DFT results

When the gas-phase dissociation MgMeCl⁺ → MgMe⁺ + Cl is calculated with ωB97M-V//ωB97X-D3(BJ) (remark: not checked against measurements), the dissociation energy (T = 0 K) is 2.20 eV.
When the gas-phase dissociation YI2(OH)⁺ (rearranged) → YI2 + OH⁺ is calculated with ωB97M-V//ωB97X-D3(BJ) (remark: not checked against measurements), the dissociation energy (T = 0 K) is 9.92 eV.
When the gas-phase dissociation VCl3(SH)⁻ → VCl2(SH) + Cl⁻ is calculated with ωB97M-V//ωB97X-D3(BJ) (remark: not checked against measurements; unsure, as CCSD(T) disagrees), the dissociation energy (T = 0 K) is 3.33 eV.
We ran ωB97M-V//ωB97X-D3(BJ) on the gas-phase dissociation CuF(dmap)⁺ → CuF⁺ + dmap (dmap: 1-dimethylamino-2-propoxo) (remark: not checked against measurements; a ground state's spin is unsure; the ion is at best metastable) and found that its dissociation energy (T = 0 K) is 5.14 eV.
We ran ωB97M-V//ωB97X-D3(BJ) on the gas-phase dissociation Ru(allyl)2(cod)⁻ (rearranged) → Ru(allyl)(cod)⁻ + allyl (cod: 1,5-cyclooctadiene) (remark: not checked against measurements; the ion is at best metastable) and found that its dissociation energy (T = 0 K) is 1.28 eV.
When the gas-phase dissociation Si(CH2tBu)F3⁺ (in loosely held pieces) → SiF3⁺ + CH2tBu is calculated with ωB97M-V//ωB97X-D3(BJ) (remark: not checked against measurements), the dissociation energy (T = 0 K) is 3.54 eV.
When the gas-phase dissociation Ti(NMe2)(OH)⁺ → Ti(OH) + NMe2⁺ is calculated with ωB97M-V//ωB97X-D3(BJ) (remark: not checked against measurements; unsure, as CCSD(T) disagrees; a ground state's spin is unsure; the ion is taken intact, though it has a lower isomer), the dissociation energy (T = 0 K) is 6.24 eV.
We ran ωB97M-V//ωB97X-D3(BJ) on the gas-phase dissociation InMeCl2⁻ → InCl2 + CH3⁻ (remark: not checked against measurements) and found that its dissociation energy (T = 0 K) is 4.25 eV.
We ran ωB97M-V//ωB97X-D3(BJ) on bond cleavage in isolated ZrCl(OH)3⁻ giving ZrCl(OH)2 + OH⁻ (remark: not checked against measurements; the ion is at best metastable; a dipole-bound anion wouldn't show in this basis) and found that its dissociation energy (T = 0 K) is 3.65 eV.
We ran ωB97M-V//ωB97X-D3(BJ) on the gas-phase dissociation HfCl4(NMe3)⁺ (in loosely held pieces) → HfCl3(NMe3)⁺ + Cl (remark: not checked against measurements) and found that its dissociation energy (T = 0 K) is 1.96 eV.
We ran ωB97M-V//ωB97X-D3(BJ) on the unimolecular decomposition AsClBr⁻ → Cl + AsBr⁻ in vacuum (remark: not checked against measurements; a ground state's spin is unsure) and found that its dissociation energy (T = 0 K) is 3.58 eV.
We ran ωB97M-V//ωB97X-D3(BJ) on the gas-phase dissociation W(NtBu)2(NMe2)⁻ → W(NtBu)2 + NMe2⁻ (remark: not checked against measurements; spin-contaminated) and found that its dissociation energy (T = 0 K) is 4.73 eV.
We ran ωB97M-V//ωB97X-D3(BJ) on In(OH)2⁺ → OH⁺ + In(OH) (gas phase) (remark: not checked against measurements) and found that its dissociation energy (T = 0 K) is 7.00 eV.
We ran ωB97M-V//ωB97X-D3(BJ) on the gas-phase fragmentation [W(NH3)]⁺ → W⁺ + NH3 (remark: not checked against measurements) and found that its dissociation energy (T = 0 K) is 2.67 eV.
We ran ωB97M-V//ωB97X-D3(BJ) on the gas-phase dissociation AsH(NHMe)2⁺ → As(NHMe)2⁺ + H (remark: not checked against measurements) and found that its dissociation energy (T = 0 K) is 0.89 eV.
We ran ωB97M-V//ωB97X-D3(BJ) on the gas-phase dissociation NbF5(NH3)⁺ (in loosely held pieces) → NbF5⁺ + NH3 (remark: not checked against measurements) and found that its dissociation energy (T = 0 K) is 3.83 eV.
When the gas-phase dissociation As(OEt)2⁻ → As(OEt)⁻ + OEt is calculated with ωB97M-V//ωB97X-D3(BJ) (remark: not checked against measurements; a structure keeps a stray imaginary mode), the dissociation energy (T = 0 K) is 3.08 eV.
When the gas-phase dissociation C5F12⁻ (much stretched) → n-C3F7⁻ + C2F5 (parent molecule: perfluoropentane) is calculated with ωB97M-V//ωB97X-D3(BJ) (remark: not checked against measurements), the dissociation energy (T = 0 K) is 1.84 eV.
When the gas-phase dissociation AgCp⁺ → Ag⁺ + Cp is calculated with ωB97M-V//ωB97X-D3(BJ) (remark: not checked against measurements), the dissociation energy (T = 0 K) is 1.75 eV.
When the gas-phase dissociation MoO2Cl(OtBu)⁻ → MoO2(OtBu) + Cl⁻ is calculated with ωB97M-V//ωB97X-D3(BJ) (remark: not checked against measurements), the dissociation energy (T = 0 K) is 2.67 eV.
We ran ωB97M-V//ωB97X-D3(BJ) on the gas-phase dissociation SeH(OEt)⁺ → Se(OEt)⁺ + H (remark: not checked against measurements; the ion is at best metastable) and found that its dissociation energy (T = 0 K) is 2.95 eV.
When the gas-phase dissociation Zn(acac)2⁺ → Zn(acac) + acac⁺ (rearranged) (acac: acetylacetonato) is calculated with ωB97M-V//ωB97X-D3(BJ) (remark: not checked against measurements), the dissociation energy (T = 0 K) is 4.62 eV.
We ran ωB97M-V//ωB97X-D3(BJ) on the gas-phase dissociation ZrO(OH)2⁺ → Zr(OH)2⁺ + O (remark: not checked against measurements) and found that its dissociation energy (T = 0 K) is 4.22 eV.
We ran ωB97M-V//ωB97X-D3(BJ) on the gas-phase fragmentation of the rearranged CoH2F⁺ cation to CoHF⁺ and atomic hydrogen (remark: not checked against measurements; spin-contaminated) and found that its dissociation energy (T = 0 K) is 4.10 eV.
When the gas-phase dissociation AlMe(SH)⁺ → AlMe⁺ + SH is calculated with ωB97M-V//ωB97X-D3(BJ) (remark: not checked against measurements), the dissociation energy (T = 0 K) is 3.62 eV.
We ran ωB97M-V//ωB97X-D3(BJ) on the gas-phase dissociation SnF(NH2)⁺ → Sn(NH2) + F⁺ (remark: not checked against measurements) and found that its dissociation energy (T = 0 K) is 13.60 eV.
We ran ωB97M-V//ωB97X-D3(BJ) on the gas-phase dissociation SnH2(CO)⁺ → SnH(CO) + H⁺ (remark: not checked against measurements) and found that its dissociation energy (T = 0 K) is 7.89 eV.
We ran ωB97M-V//ωB97X-D3(BJ) on the gas-phase dissociation SiMe2(OMe)⁺ → SiMe2⁺ + OCH3 (remark: not checked against measurements) and found that its dissociation energy (T = 0 K) is 5.50 eV.
When the gas-phase dissociation Mo(NtBu)2(NMe2)⁻ → Mo(NtBu)(NMe2)⁻ + NtBu is calculated with ωB97M-V//ωB97X-D3(BJ) (remark: not checked against measurements), the dissociation energy (T = 0 K) is 5.07 eV.
We ran ωB97M-V//ωB97X-D3(BJ) on the gas-phase fragmentation of the rearranged SnH3F⁺ cation to SnH3⁺ and atomic fluorine (remark: not checked against measurements) and found that its dissociation energy (T = 0 K) is 3.48 eV.
When the gas-phase fragmentation [Ti(NCO)4]⁺ → [Ti(NCO)3]⁺ + NCO is calculated with ωB97M-V//ωB97X-D3(BJ) (remark: not checked against measurements), the dissociation energy (T = 0 K) is 1.74 eV.
When the gas-phase dissociation SnH2Cl⁺ → SnHCl⁺ (rearranged) + H is calculated with ωB97M-V//ωB97X-D3(BJ) (remark: not checked against measurements), the dissociation energy (T = 0 K) is 2.26 eV.